Simulation summary

HSE06 hybrid DFT predicts that AuCl6Cs2Cu (space group I4/mmm, No. 139) has a 50th-percentile optical transition energy of 5.434 eV. MACE-MPA-0 (machine-learned potential) gives Ag2Al2O3S (space group C2, No. 5) a cell volume per atom of 15 Å^3/atom.